Calculated properties

DFT (PBEsol) run on Sc2HfGe2 [P4/mbm], (100) surface, 7.1 Å film finished: density of states within about 0.2 eV of the Fermi level = 1.522 states/eV per atom
hybrid DFT (HSE06) run on Hf3Zr6N [Cmc21], (110) surface, 8.3 Å film finished: density of states within about 0.2 eV of the Fermi level = 0.679 states/eV per atom